## GaAs (space group F-43m) doped with 6.9×10²⁰ cm⁻³ Mn occupying 3.12% of the Ga sublattice, periodic array of neutral dopants, at the undoped r2SCAN lattice, site symmetry -43m, no spin-orbit coupling
DFT-r2SCAN results
remark: not checked against measurements
spectral weight kept by the unfolded band (at the Fermi surface): 79 %
share of the band on Mn (at the Fermi surface): 9.3 %
share of the band on the replaced atom before doping (at the Fermi surface): 0.9 %

## InSb (space group F-43m) doped with 9.0×10²⁰ cm⁻³ S occupying 6.25% of the Sb sublattice, periodic array of neutral dopants, at the undoped r2SCAN+rVV10 lattice, no spin-orbit coupling
LAK on r²SCAN geometries results
remark: not checked against measurements
spectral weight kept by the unfolded band (at the Fermi surface): 67 %
share of the band on S (at the Fermi surface): 5.3 %
share of the band on the replaced atom before doping (at the Fermi surface): 3.1 %

## InAs (space group F-43m) doped with 5.6×10²⁰ cm⁻³ Sn occupying 3.12% of the As sublattice, periodic array of neutral dopants, at the undoped r2SCAN+rVV10 lattice, no spin-orbit coupling
DFT-r2SCAN results
remark: not checked against measurements
spectral weight kept by the unfolded band (at the Fermi surface): 64 %
share of the band on Sn (at the Fermi surface): 15 %
share of the band on the replaced atom before doping (at the Fermi surface): 2.3 %